When the reaction [C2H3O2]* + TiCl4 → Cl* + [C2H3O2]TiCl3 at a full inhibitor layer of acetic acid (bound by AcOH + OH* → C2H3O2* + H2O; 3.4 per nm²), less one molecule per cell, on amorphous SiO2 film surface with an areal OH density of 4.1/nm² (1.45 nm² supercell) is calculated with r²SCAN+rVV10 (remark: an unconfirmed saddle; one patch of a glass that a learned potential made; the slab has a lower form), the reacting Ti-O distance at the transition state is 2.43 Å, the reacting Cl-Si distance at the transition state is 2.47 Å, the reacting Ti-Cl distance at the transition state is 2.40 Å and the reacting O-Si distance at the transition state is 1.82 Å.